compound	case	method	remark	result
clean (0001) surface of ruthenium	reaction CH3O3S* → CH3* + O3S* at a full inhibitor layer of methanesulfonic acid (bound by MeSO3H → CH3SO3* + ½ H2; 5.7 per nm²), A = 1.57 nm² per cell	RPBE//r2SCAN+rVV10	r2SCAN+rVV10 missed its lab check on layers' densities and losses; a product that is written as adsorbed lies loose; the products may lie far above their lowest places	reaction energy (to the adsorbed products) 0.99 eV
surface reaction CHCHC(C)O_ads → CCHC(C)O_ads + H_ads on single-crystal Mo(321)	-	rev-vdW-DF2	not checked against measurements	reaction energy (each species adsorbed separately) -0.33 eV